{"compound": "Ag4PaSb3O12", "space_group": "R3m", "method": "r2SCAN", "formation energy [eV/atom]": -1.49}
{"compound": "Ge₂WO₅", "space_group": "Cc", "method": "r2SCAN", "formation energy [eV/atom]": -1.78}
{"compound": "Nb₆C", "space_group": "P4/mmm", "method": "r2SCAN", "formation energy [eV/atom]": -0.17}
{"compound": "Zr₂AuIn₂", "space_group": "Pmm2", "method": "r2SCAN", "formation energy [eV/atom]": -0.53}
{"compound": "LaCr4N4", "space_group": "I4/m", "method": "r2SCAN", "formation energy [eV/atom]": -0.84}
{"compound": "Sr3C3I2", "space_group": "Cmcm", "method": "r2SCAN+rVV10", "formation energy [eV/atom]": -0.83}
{"compound": "YAuF₆", "space_group": "C2/c", "method": "r2SCAN", "formation energy [eV/atom]": -2.79}
{"compound": "WMo2N", "space_group": "C2/m", "method": "r2SCAN", "formation energy [eV/atom]": -0.23}